DFT results

Calculations on a nanosheet of AgC$_4$N$_3$ (space group Ima2) (layer count 1) with rVV10 yield an electron affinity (EA) of 2.60 eV.